{"compound": "wurtzite gallium nitride", "space_group": "P6₃mc, hexagonal", "system": "Cd-for-Ga substitution paired with an In-for-Ga substitution, charge 0, spin 1/2, about Cs symmetry, nucleus: N with 2 Ga at 1.89 Å, 1 In at 2.11 Å and 1 Cd at 2.14 Å, 3.39 Å from the atom with the most spin", "method": "r2SCAN on HSE06 geometries", "remark": "in a test radical the isotropic part was over 25% off the all-electron value", "¹⁴N Fermi contact hyperfine constant [MHz]": 10.1, "axial part b of the ¹⁴N hyperfine interaction (A∥ = a_iso + 2b) [MHz]": 7.43}
{"compound": "Ta/Mo(100) (single adatom)", "method": "RPBE", "remark": "the same calculation in r2SCAN+rVV10 missed its lab check on metal adatoms", "adsorption energy referenced to the isolated gas-phase atom (negative if bound) [eV]": -7.374}
{"compound": "inward diffusion of O at the Ru(10-11) surface", "system": "the most weakly bound atom of an adsorbed layer of 4.5 O atoms/nm² (3 per cell), with the others left on the surface, from its most stable site up to 2.15 Å deep to that 2.15 to 4.3 Å deep", "method": "RPBE on rescaled rev-vdW-DF2 geometries", "remark": "not checked against measurements", "overall ΔE‡ (no ZPE correction) [eV]": 2.55}
{"compound": "SrZrO₃ perovskite with 1 Zr on Sr sites and 1 strontium vacancy per 8 f.u.", "system": "putative ground state (lowest found), stress-free, Pmm2, pseudocubic a ≤ b ≤ c, single domain at 0 K, constant-strain (clamped) response", "method": "DFT (LDA)", "remark": "the same calculation in r2SCAN+rVV10 missed its lab check; the cell is polar, so this may be a frozen ferroelectric's response", "average static dielectric constant": 36.5, "total (electronic + ionic) dielectric constant along a": 52.6, "static κ along the b axis": 29.6, "static relative permittivity along the c axis": 27.4}
{"compound": "amorphous InGaZnO_x (In/Ga/Zn molar ratio 1/2/1)", "system": "O atom (neighbours Ga at 1.80 Å (which has 4 O), Ga at 1.97 Å (5 O), Zn at 2.03 Å (4 O), Zn at 2.49 Å (5 O); 2.17 Å from the defect) at an O vacancy (charge +2; the missing O was bonded to 2 Ga and 2 Zn; nearest metals Ga at 2.1 Å, Zn at 2.2 Å, Zn at 2.5 Å, Ga at 2.6 Å and Ga at 3.4 Å), broadening width 1 eV, energies corrected to reproduce the experimental peak in ZnO", "method": "r2SCAN with half a core hole", "remark": "not checked against measurements; a learned potential made the glass", "X-ray absorption cross-section σ at O K-edge peak 1 of 3 [Mb]": 1.05, "X-ray absorption cross-section σ at the 2nd of 3 O K-edge peaks [Mb]": 0.98, "O K-edge XAS peak height (absolute cross section, 3rd of 3 peaks) [Mb]": 0.52}
{"compound": "one Hf atom on free-standing monolayer 1H-MoS2 with O in place of both S atoms of one column", "system": "at the transition state for passing through", "method": "r2SCAN+rVV10", "distance of closest approach between Hf and S atoms [Å]": 2.58, "energy required to deform the sheet [eV]": 8.27}
{"compound": "fluorinated wurtzite ZnO(101̄0) with 11.9 F per nm²", "system": "C atom (bonded to 3 F and C; one of 2 alike) of intact adsorbed hexafluoroacetylacetone (enol), areal coverage of 0.75 per square nanometer", "method": "HSE06 ΔSCF on r2SCAN+rVV10 geometries", "remark": "not checked against measurements; the surface is metastable, as it has a lower form; at best metastable, as a reacted form is lower; a bond of the surface opens", "core-level C 1s binding-energy shift relative to C bonded to 3 F and C in gaseous Hhfac, a mean over 2 such atoms [eV]": 0.19}
{"compound": "baddeleyite-type hafnium oxide", "system": "Nb-for-Hf substitution paired with a S-for-O substitution, charge -1, spin 1, on the O site with 3 Hf at a mean 2.08 Å, about C1 symmetry, nucleus: O with 3 Hf at 2.12 to 2.23 Å and 1 Nb at 2.24 Å, 2.24 Å from the atom with the most spin", "method": "r2SCAN on HSE06 geometries", "remark": "in a test radical the isotropic part was over 25% off the all-electron value", "¹⁷O Fermi contact term [MHz]": -1.48, "axial component of the ¹⁷O hyperfine tensor, (A∥ − A_iso)/2 [MHz]": 1.47}